| formula | space group | system | theory | remark | formation energy [eV] |
|---|---|---|---|---|---|
| NbCoTe2 | P3m1 | neutral Nb-on-Te antisite (NbTe) (4-fold site), 36-atom cell, from the pure elements | vdW-DF2 | doubtful: it includes the strain energy of another functional's geometry | 3.59 |
| Y10In3Te3 | P-62m | neutral In vacancy (VIn), 32-atom cell, from the pure elements | r²SCAN | - | 3.08 |
| SnSi6 | C2/m | neutral Si self-interstitial (Si_i), 42-atom cell, Sn-rich | PET-OMAD-S (machine-learned potential) | - | 3.14 |
| Zr3N | R-3c | neutral Zr vacancy, 32-atom cell, N-rich | r²SCAN | - | 2.33 |
| TiWAlC | P-6m2 | neutral Al vacancy (next to 6 Al and 6 W), 32-atom cell, from the pure elements | SevenNet-l3i5 (machine-learned potential) | - | 1.98 |
| Sc6BSe5 | C2/m | neutral Se vacancy (VSe) (site 1 of 3), 36-atom cell, from the pure elements | r2SCAN+D3(BJ)-ATM | - | 4.53 |
| K3H2F | I4/mmm | neutral H vacancy (VH), 30-atom cell, from the pure elements | AM05 | doubtful: it includes the strain energy of another functional's geometry | 1.32 |
| Mo2Ru4CuAl | R-3m | neutral Mo-on-Ru antisite (MoRu) (8-fold site), 32-atom cell, from the pure elements | GGA-PBEsol | - | 0.70 |
| In6N5As | P3m1 | neutral In vacancy (VIn) (site 6 of 6), 36-atom cell, from the pure elements | MS0 | doubtful: it includes the strain energy of another functional's geometry | 4.54 |
| Hf3S3Se2Te | - | neutral Hf vacancy (VHf) (next to 5 S and 1 Se) in a sheet, 27-atom cell, from the pure elements | HSE | - | 6.77 |
| CoCuIn2 | P4/mmm | neutral In-on-Cu antisite (InCu), 32-atom cell, from the pure elements | r²SCAN | - | 1.37 |
| Zr5Pb3O | P63/mcm | neutral Zr vacancy (17-fold site), 36-atom cell, from the pure elements | r2SCAN-L | doubtful: it includes the strain energy of another functional's geometry | 0.96 |
| Al2NP | P3m1 | neutral N vacancy (site 1 of 2), 32-atom cell, from the pure elements | HSE | doubtful: it includes the strain energy of another functional's geometry | 4.64 |
| Au2Cu3InSn6 | Cm | neutral Sn vacancy (VSn) (next to 4 Cu), 36-atom cell, from the pure elements | r²SCAN | doubtful | 0.27 |
| IrAgCu2Al4 | P3m1 | neutral Ag vacancy (VAg), 32-atom cell, from the pure elements | GGA-PBEsol | - | 0.49 |
| TiVInC | P-3m1 | neutral Ti vacancy (Vac_Ti), 32-atom cell, from the pure elements | HSE | doubtful: it includes the strain energy of another functional's geometry | 5.11 |
| Ta2NbNi3Al6 | Cm | neutral Nb-on-Al antisite (NbAl) (site 1 of 6), 36-atom cell, from the pure elements | optPBE-vdW | - | 0.12 |
| Ag2CuAl4 | Imm2 | neutral Al vacancy (VAl) (next to 2 Ag and 10 Al), 35-atom cell, from the pure elements | MACE-MPA-0 (machine-learned potential) | - | 0.31 |
| La5Ge2Te | Fmmm | neutral Ge-on-Te antisite (GeTe), 32-atom cell, from the pure elements | r²SCAN | - | 1.47 |
| AuCu7Sn8 | P-3m1 | neutral Cu vacancy (VCu) (site 4 of 4), 48-atom cell, from the pure elements | optB88-vdW | doubtful: it includes the strain energy of another functional's geometry | 0.13 |
| Al2SnO5 | Cmcm | neutral Al vacancy (VAl), 48-atom cell, from the pure elements | GGA-PBEsol | - | 12.38 |
| Ba2Zn4InGe3 | P-4m2 | neutral N at an interstitial site (N_i), 30-atom cell, from the pure elements | PET-OMat-S (machine-learned potential) | - | 0.82 |
| TaPd6Te | P4/mmm | neutral Te vacancy (VTe), 32-atom cell, from the pure elements | HSE | doubtful: it includes the strain energy of another functional's geometry | 1.80 |
| LaTi2Rh2 | I4/mmm | neutral Ti vacancy (VTi), 25-atom cell, from the pure elements | GGA-PBEsol | - | 2.49 |
| Nb5Si2P | Fmmm | neutral P-on-Si antisite, 32-atom cell, from the pure elements | r2SCAN+D3(BJ) | - | -0.47 |
| Zr3Ta3Al2C4 | P3m1 | neutral Al-on-Zr antisite (AlZr) (site 3 of 3), 36-atom cell, from the pure elements | MACE-MPA-0 (machine-learned potential) | - | 3.75 |
| Cd5Hg2Se7 | P1 | neutral Hg vacancy (VHg) (site 1 of 2), 28-atom cell, from the pure elements | GGA-PBEsol | - | 2.37 |
| Sn2GeS2Se4 | P3m1 | neutral H at an interstitial site (H_i), 36-atom cell, from the pure elements | rVV10 | - | -0.37 |
| Cd2HgZnSe4 | Amm2 | neutral Cd vacancy (VCd), 32-atom cell, from the pure elements | HSE | doubtful: it includes the strain energy of another functional's geometry | 4.02 |
| MgZnIn4O8 | R3m | neutral O vacancy (VO) (next to 2 In, 1 Mg and 1 Zn), 28-atom cell, from the pure elements | DFT-LDA | doubtful: it includes the strain energy of another functional's geometry | 4.43 |
| Pt5S4Se3Te3 | P3m1 | neutral Te vacancy (VTe) (site 2 of 3), 45-atom cell, from the pure elements | HSE06+D3(BJ) | doubtful: it includes the strain energy of another functional's geometry | 2.52 |
| SnGe | Cm | neutral Li at an interstitial site (Li_i), 36-atom cell, Sn-rich | HSE | doubtful: it includes the strain energy of another functional's geometry | -0.19 |